Calculations on SiGe3P4Br4 (space group C2) with rev-vdW-DF2 yield a mean bond length at the Si site for 2-fold coordination of 2.225 angstrom and a mean bond length at the Ge site for 2-fold coordination of 2.229 angstrom.
Calculations on Co2Ag2Si3Ge (space group Pm) with GGA-PBEsol yield a mean bond length at the Si site for 2-fold coordination of 2.273 angstrom and a mean bond length at the Ge site for 2-fold coordination of 2.346 angstrom.